First-principles data

Compound & Space group & Functional & ρλ along the worst axis [×10⁻¹⁶ Ω m²] \\
\hline
LaNi$_{2}$Cu$_{10}$ & Fmmm, #69 & DFT (r2SCAN) & 15.3 \\